DFT results

When NbSiAs (P4/nmm) is calculated with r2SCAN, the ΔE_f is -0.6 eV per atom.

When YCu2O4 (C2/c) (element: Li) is calculated with r2SCAN, the average binding energy E_b of Li in the voids of the host lattice is 1.78 eV per atom, the mean lithium intercalation potential is 1.78 V, the volumetric strain ΔV/V_0 due to filling with Li is 29.7 % and the energy of the Li-filled structure relative to competing phases is 150 meV atom⁻¹.